r2SCAN+rVV10 gives MgNi<sub>5</sub>As<sub>4</sub> (P4<sub>2</sub>mc, tetragonal) a theoretical density of 7.35 g/cm^3, a cohesive energy of 4.18 eV/atom and a total density of states (TDOS) at E<sub>F</sub> of 0.427 per eV per atom.
r2SCAN predicts that Sc<sub>3</sub>MgSi (Amm2, orthorhombic) has an E<sub>f</sub> of -0.38 eV/atom.
r2SCAN predicts that SiB<sub>12</sub>C<sub>2</sub> (Cm, monoclinic) has a theoretical density of 2.65 g/cm^3, an E<sub>compound</sub> − E<sub>competing</sub> phases of 22 meV per atom and a cohesive energy of 6.35 eV/atom.
r2SCAN+rVV10 gives Pd<sub>2</sub>SnS<sub>12</sub> (P-1, triclinic) a bulk modulus B of 23 GPa.